{"compound": "ScInAl2N4", "space_group": "P3m1", "system": "C substituting for N (site 1 of 8), 1 in 32", "method": "DFT-PBEsol", "substitution energy [eV]": 3.6}
{"compound": "Ta2WMoSe8", "space_group": "P1", "system": "neutral W antisite on the Se site (site 5 of 8), 24-atom cell", "method": "TM", "density of states within about 0.4 eV of the Fermi level [states/eV per atom]": 0.333}
{"compound": "NbRu3Co2Al4", "space_group": "P4mm", "system": "neutral Ru vacancy (next to 8 Al, 2 Co and 4 Ru), 40-atom cell", "method": "hybrid DFT (HSE06)", "density of states within about 0.4 eV of the Fermi level [states/eV per atom]": 0.306}
{"compound": "RbKPt2O4", "space_group": "Amm2", "system": "(010) facet, 9.5 Å film", "method": "MACE-MPA-0 (machine-learned potential)", "surface energy [J/m²]": 0.2}